First-principles data

HSE06 gives In₇P₄Sb₃ in P1, #1 a calculated widest gap near the Fermi level of 0.401 eV and a calculated gap between filled and empty levels of 0.401 eV.

r2SCAN+SOC gives the (110) surface of Ru4RhAl5 in P4/m (9.4 Å film) (remark: doubtful: it includes the strain energy of another functional's geometry) a surface energy of 2.82 J/m².

r2SCAN gives a neutral magnesium monovacancy in MgWPt₂ in P4/mmm, #123 (32 atoms/cell) a mean outward shift of the defect site's first shell of neighbours of -0.066 Å and a largest shift of a host atom of 0.268 Å.

r2SCAN predicts that a (110) slab of Sc₄RhGa₃ in P4/mmm, #123 (d_slab = 4.7 Å) has a work function of 3.73 eV.